Simulation summary

Formula, System, Theory, Remark, Result
the bcc Mo(110) / 15 atomic planes of O-terminated monoclinic MoO2(010) / bcc Mo(110) junction, "listed from the bottom up, matched at 12:3:12 surface cells, strained by up to 2.8%, each crystal's close-packed rows turned from the last one's by 12° then 12°", GGA-PBEsol, the same calculation in r2SCAN missed its lab check; an idealized interface; a layer is distorted or partly rebuilt, work of adhesion (between the lower Mo and the MoO2) 2.74 J/m²
L12 Al3Sc(111) / 6 atomic planes of rock-salt TiN(001) / L12 Al3Sc(111) junction, "stacked bottom to top, 3:10:3 surface unit cells, max. strain 2.3%, parallel close-packed directions, aligned electrodes", GGA-PBEsol, the same calculation in r2SCAN missed its lab check; an idealized interface, work of adhesion (between the lower Al3Sc and the TiN) 1.38 J/m²